Computed values

baddeleyite-type HfO2, P incorporated on the Hf sublattice (P_Hf), N↑ − N↓ equivalent to 0 μB at q = +1 and 1 μB at q = 0, higher-lying local minimum at q = 0 by DFT-HSE06 (remark: one charge is never the lowest (negative U)) -> charge-state transition level (0/+1) referenced to the VBM 5.17 eV, charge-state transition level (0/+1) under the CBM 0.55 eV
Nb-for-B substitution in a suspended h-BN monolayer by dielectric-dependent range-separated hybrid r2SCAN (remark: such values missed their lab check) -> charge-state transition level (+1/+2) referenced to the VBM -0.28 eV, CTL (+2/+1) w.r.t. vacuum -8.13 eV, charge-state transition level (0/+1) referenced to the VBM 3.00 eV, CTL (+1/0) w.r.t. vacuum -4.85 eV, charge-state transition level (-1/0) referenced to the VBM 5.88 eV, CTL (0/-1) w.r.t. vacuum -1.97 eV
diamond (C), Cu on a lattice site (Cu_C), spin state with total moment 2 μB for defect charge +1 and 3 μB for defect charge 0 by DD-r2SCAN (remark: the spin is unsure) -> charge-state transition level (0/+1) referenced to the VBM 0.92 eV, charge-state transition level (0/+1) under the CBM 4.67 eV
free-standing 2H-WS2 monolayer with an adsorbed Br atom by dielectric-dependent range-separated hybrid r2SCAN (remark: such values missed their lab check) -> charge-state transition level (0/+1) referenced to the VBM 0.34 eV, charge-state transition level (0/+1) under the CBM 2.58 eV, CTL (+1/0) w.r.t. vacuum -6.09 eV, charge-state transition level (-1/0) referenced to the VBM 1.74 eV, charge-state transition level (-1/0) under the CBM 1.19 eV, CTL (0/-1) w.r.t. vacuum -4.69 eV